Computed values

amorphous SiO2, reaction Si-O + HF → Si-F + H-O of one molecule with one Si-O bond, at one 1.62 Å bond picked for a low transition state, with the attacked Si bonded to 4 O, and the leaving O to 2 Si at an angle of 128° to the bond by r²SCAN on r²SCAN+rVV10 geometries (remark: barely checked against measurements; a learned potential made the glass; probably about 0.2 eV too low, to judge by coupled cluster on molecules; the highest of 2 saddles) => E(TS) − E(free molecule) − E(empty glass) 0.59 eV, barrier height from the molecule's lowest-energy configuration adjacent to the bond 0.89 eV